Simulation summary

When trigonal PNO in P3_2 is calculated with DFT (PBEsol), the total-energy difference E − E_I212121 is 28.34 meV per atom.